| Formula | Symmetry | System | Method | Remark | Result |
|---|---|---|---|---|---|
| adsorbate-free Cu(100) | - | surface Cu atom (bonded to 8 Cu, and to O of the adsorbate; 0.1 Å above the adsorbate-free surface's top heavy atom; one of 4 alike) beside intact adsorbed O2, surface coverage 0.99 nm⁻² | r2SCAN+rVV10 | - | shortest Cu–Cu bond 2.47 Å; length of the longest copper–copper bond 2.65 Å; substrate–adsorbate bond distance d(Cu–O) 1.94 Å |
| near-interface V_Ga-H defect in an Al2SiO5/GaN(0001) stack | - | interface 1 (Al2SiO5 on Ga-polar GaN(0001)), 3.5 Å into the GaN | HSE06 | one site in one model; a metastable level; the defect moves or rebonds away from this site; includes a wider rearrangement of the stack; a broken-symmetry spin state; this method missed its lab check | defect transition level (+2/+1) above EV of GaN 2.93 eV |
| wurtzite GaN | - | complex of an arsenic atom occupying a nitrogen lattice site and a fluorine atom occupying a nitrogen lattice site, charge +1, spin 1/2, about C1 symmetry, nucleus: N with 4 Ga at 1.92 to 1.96 Å, 3.37 Å from the atom with the most spin, mean of 2 alike | r2SCAN on HSE06 geometries | this charge is never the stable one; the sign means little, as η is near 1 | ¹⁴N quadrupole coupling constant e²qQ/h -0.34 MHz |
| InGaZnO4 | P2/m | Li on Zn's site next to interstitial F, Ga and Zn ordered in rows, charge -1, spin 1/2, about C1 symmetry, nucleus: O with 2 Ga at 1.82 to 2.14 Å and 1 Zn at 2.12 Å, with the most spin | r2SCAN on HSE06 geometries | in a test radical the isotropic part was over 25% off the all-electron value | a_iso(¹⁷O) -81.0 MHz; uniaxial hyperfine constant b of the oxygen-17 nucleus (A∥ = a + 2b) -102 MHz |
| amorphous In-Ga-O with In:Ga = 3:1 | - | O atom (bonded to 4 In; 2.95 Å from the defect) at an O vacancy (charge +2; the missing O was bonded to 4 In; nearest metals In at 2.1 Å, In at 2.2 Å, In at 2.4 Å, In at 2.6 Å and In at 3.5 Å) | r2SCAN | not checked against measurements; a learned potential made the glass; the structure isn't a minimum in HSE06; without the cell's charged background, about 0.2 eV higher per unit of positive charge; with the core hole its sign may differ | O 1s binding energy shift in the initial-state approximation, relative to the O mean in the pristine film 0.30 eV; O 1s binding energy shift in the initial-state approximation, relative to the same atom without the defect 0.01 eV |
| A-La2O3 | - | tin atom occupying a lanthanum lattice site, charge 0, spin 1/2, about C3v symmetry, nucleus: La with 7 O at 2.35 to 2.78 Å, 6.43 Å from the atom with the most spin | r2SCAN on HSE06 geometries | this charge is never the stable one; the isotropic part lacks core polarization | ¹³⁹La isotropic hyperfine coupling constant 9.37 MHz; anisotropic ¹³⁹La hyperfine coupling constant b (A∥ = a + 2b) 0.31 MHz |
| amorphous In-Ga-O with In:Ga = 2:1 | - | O atom (bonded to 2 In and 1 Ga at 1.80 to 2.32 Å), melt-quench model no. 3, without defects | HSE06 on r2SCAN geometries | such values missed their lab check; a learned potential made the glass | ¹⁷O quadrupolar coupling constant C_Q 4.78 MHz |
| planar-constrained hexagonal h-AlN with 8.33% of the cations replaced by Mg and 8.33% by Zr | - | in-plane cell vectors of the wurtzite phase's (0001) plane scaled by 0% biaxial strain, one special quasi-random Al40Mg4Zr4N48 cell | r2SCAN | not checked against measurements | a lattice parameter 3.178 Å; c 4.508 Å |
| Ge/TiN(111) (Ti-terminated, clean), single adatom | - | - | transition-state theory on RPBE with rev-vdW-DF2's prefactor | the same calculation in r2SCAN+rVV10 missed its lab check on barriers; the program warned about an electronic state; the slab's magnetism may be an artefact | adatom hop rate per path along the easy diffusion direction at 25 °C 5.5e+08 s⁻¹; adatom hop rate per path along the easy diffusion direction at 100 °C 3e+09 s⁻¹; adatom hop rate per path along the easy diffusion direction at 250 °C 2.1e+10 s⁻¹; adatom hop rate per path along the easy diffusion direction at 400 °C 6.1e+10 s⁻¹ |
| diamond cubic Si | Fd-3m | S on Si's site next to Te on Si's site, charge 0, C3v symmetry | r2SCAN | - | average S–Si bond length (3 bonds of the defect S, 64-site supercell, single k-point) 2.314 Å; net spin magnetic moment 0 μ_B |
| Os | P63/mmc | Cu on Os's site at the I2 stacking fault on (0001) | r2SCAN | - | Bader charge on Cu at the site closest to the fault plane 0.21 e; nearest-neighbour distance of Cu at the site closest to the fault plane 2.707 Å; Bader charge on Cu in the bulk-like region far from the fault 0.21 e; dNN(Cu) far from the fault 2.687 Å; defect relaxation volume away from the fault, in the bulk-like region -1.4 Å^3 |
| amorphous Ga-Zn oxide (Ga:Zn = 1:1) | - | O atom (bonded to 2 Ga and 1 Zn; 2.82 Å from the defect) at an O vacancy holding one H (charge -1; as H on metal; the missing O was bonded to 2 Ga and 1 Zn; nearest metals Ga at 1.2 Å, Ga at 1.7 Å, Zn at 2.7 Å, Ga at 3.5 Å and Zn at 3.6 Å) | HSE06 on r2SCAN geometries | such values missed their lab check; a learned potential made the glass; metals trap two of the electrons | ¹⁷O quadrupolar coupling constant C_Q 5.43 MHz |
| In2O3 (amorphous) | - | O atom (bonded to 3 In; 2.83 Å from the defect) at interstitial H (charge -1; as a hydroxyl; nearest metals In at 2.5 Å, In at 2.6 Å, In at 2.8 Å, In at 2.9 Å and In at 3.0 Å) | r2SCAN | not checked against measurements; a learned potential made the glass; it may ionize in a larger cell; metals trap two of the electrons, and in HSE06 such forms are almost never as stable as charge +1; includes a lasting rearrangement of the glass; without the cell's charged background, about 0.2 eV higher per unit of positive charge; with the core hole its sign may differ | O 1s binding energy shift in the initial-state approximation, relative to the O mean in the pristine film 0.19 eV; O 1s binding energy shift in the initial-state approximation, relative to the same atom without the defect -0.02 eV |
| Al(N(CH3)2)3 adsorbed on Al/Ni-terminated NiAl(110) precovered with 1.2 iPr-amd per nm² | - | 1.64 nm² cell, iPr-amd: N,N'-diisopropylacetamidinate | rev-vdW-DF2 | - | net Bader charge of the adsorbate -0.38 e; change in work function due to adsorption -0.12 eV; highest adsorbate normal-mode frequency (harmonic approximation) 3056 1/cm |
| supported Rh_2 cluster on bare m-WO3(001) | - | lowest-energy geometry found, no chemical reaction with the support | HSE06+D3(BJ)//r2SCAN+rVV10 | the same calculation in r2SCAN+rVV10 missed its lab check; the program warned about an electronic state | per-atom dissociation energy of the supported cluster into isolated adatoms -0.21 eV; energy required to detach a single atom from the cluster onto the bare surface as an isolated adatom -0.43 eV; per-atom atomisation energy of the adsorbed cluster into gas-phase atoms, leaving the clean slab 2.54 eV |
| Ge-Ge bond of the germanium cluster model GeH(OH)2-GeH3 undergoing oxidation by H2O2 plus F⁻ in aqueous solution | - | 3 additional explicit water molecules, 1 M preassociated etchant, stepwise oxidation | ωB97M-V/C-PCM//B3LYP-D4 | this method missed its lab check | free energy of the pre-reaction complex with respect to the isolated reactants at 25 °C 13.8 kJ mol⁻¹; free energy of activation from the separated reactants to the first transition state at 25 °C (Ge–O bond formation with 2 hydrogen transfers) 59.3 kJ mol⁻¹; Gibbs energy of the addition intermediate at 25 °C measured from the isolated reactants 42.5 kJ mol⁻¹; free energy of the second transition state (Ge–O bond forming, Ge–Ge and O–O bonds breaking, hydrogen transfer) with respect to the isolated reactants at 25 °C 113.1 kJ mol⁻¹; ΔG of the product complex vs. separated reactants (25 °C) -367.5 kJ mol⁻¹ |
| hexagonal Ti5Si3 | No. 193 | vacancy-mediated migration of calcium, Ti sublattice, paired with V_Ti, rich limits at the elemental references or the onset of spontaneous vacancy formation, other compounds not considered | r2SCAN | this method missed its lab check; an upper bound; diffusion in real samples may be far faster | activation energy of diffusion with equilibrium vacancies, Ti-rich 5.65 eV; activation energy of diffusion with equilibrium vacancies, Si-rich 4.35 eV |
| reactant complex of the gas-phase ligand exchange Al(CH3CH(CH3)O)(CH3)2 + In(CH3)3 → Al(CH3)3 + In(CH3CH(CH3)O)(CH3)2 | - | spin singlet | ωB97X-D3(BJ) | - | ΔS(298 K, 1 bar) relative to separated reactants -219.7 J/(mol K); Al–In bond length (additional bond between the reactants) 2.71 Å; Mayer bond order (MBO) of the additional Al–In bond linking the reactants 0.18; C–In bond length (additional bond between the reactants) 2.40 Å; Mayer bond order (MBO) of the additional C–In bond linking the reactants 0.42; Hirshfeld group charge Q of the atoms originating from the first reactant -0.12 e |
| zinc-blende GaP | F-43m | O on P's site next to S on P's site, charge +1, spin 1/2, about Cs symmetry, nucleus: S with 4 Ga at 2.42 to 2.46 Å, part of the defect, 2.46 Å from the atom with the most spin | PBEsol on HSE06 geometries | this charge is never the stable one | ³³S nuclear quadrupole coupling constant 1.76 MHz; net unpaired spin inside the atomic Voronoi polyhedron 0.054 electrons |
| cubic SiC | No. 216 | Nb_Si substitutional defect at a 90° Shockley partial with Si core, Burgers vector 1/6⟨112⟩, line along ⟨110⟩, glide plane (111), core structure: glide set, with the double-period reconstruction, one defect per 12.3 Å of line | HSE06 on r2SCAN geometries | the same calculation in r2SCAN missed its lab check in Si | Eb to the dislocation (Eb > 0 attractive), EF − E_VBM = 0.64 eV 0.91 eV; Eb to the dislocation (Eb > 0 attractive), EF − E_VBM = 2.23 eV 1.46 eV |
| tungsten substituted for silicon at the coincidence interface between silicon-terminated CoSi2(111) and nitrogen-terminated WC-structured TaN(0001) | - | one solute per 0.86 nm² of interface, lattice-matched at 7:12 surface cells with a 10.9° twist, mismatch strain of -2.2% and -2.2% taken up by TaN | r2SCAN | this method missed its lab check; an idealized interface, with no sites tried inside the TaN; a lower structure may exist; the clean interface may be only metastable; the conductor would break within itself first; the fracture surfaces are metastable | change in ideal work of separation per segregant atom, Rice-Wang thermodynamic model, segregant on the TaN fracture surface (negative if embrittling) 0.47 eV; change in interfacial work of separation ΔW_sep per area, solute on the TaN side after fracture 0.09 J/m2 |
| substitutional N on an O site with added F near the amorphous HfO2/amorphous In2O3 interface | - | 5.5 Å deep in a-In2O3, measured from interface 1 | r2SCAN | one site in one model; includes a wider rearrangement of the stack; a lower state of another sort isn't counted; an unsure charge correction; its depth differs with its charge; not checked against measurements | fluorine binding energy with respect to interstitial F 5.8 Å into amorphous In2O3 (positive = bound), Fermi level at the conduction-band minimum of amorphous In2O3 0.17 eV |
| hydroxylated monoclinic HfO2(-111) with terminal and bridging OH densities of 2.3 and 2.3 nm⁻² respectively | - | band of the bend of OH bonded to two Hf (the highest in wavenumber of 4 such; one mode per cell) at the reacting site after the step O-HfCl3* + H2O → O-HfCl2(OH)* + HCl (earlier: HfCl4 binds at O-H and loses Cl as HCl), in-plane cell area of 1.3 nm² | PBEsol | such values missed their lab check in r2SCAN+rVV10; the product may have lower forms | harmonic vibrational frequency 793 1/cm |
| free-standing TiO2 in the rutile structure (P42/mnm, (110) slab, thickness = 6 cation layers) | - | 2×1, bare, 1 Al for Ti and 1 interstitial H per cell (38 Å²), dopants in the topmost cation layer | r2SCAN+rVV10 | not checked against measurements; the k-mesh can miss a band edge | ionization energy (IE) on the side nearer the dopant atoms 6.71 eV; ionisation energy of the far face 7.59 eV; electron affinity of the surface near the dopants 4.40 eV; electron affinity χ on the far side of the film 5.28 eV; calculated band gap (counting any surface states) 2.3 eV |